crystal & system & method & remark & harmonic vibrational wavenumber ν̃ [cm-1] \\
\hline
OH-terminated α-cristobalite SiO2(101) with 4.9 single Si-OH groups per nm² & band of the Si-O stretch of OH bonded to Si (mixed with the motion of the slab's own bonds; the lower in wavenumber of 2 such; one mode per cell) at the reacting site after the step O-H* + SiH3(NiPr2) → O-SiH3* + HNiPr2, A_cell = 1.6 nm² & GGA-PBEsol & such values missed their lab check in r2SCAN+rVV10; another conformer than in r2SCAN+rVV10; the product may have lower forms & 930 \\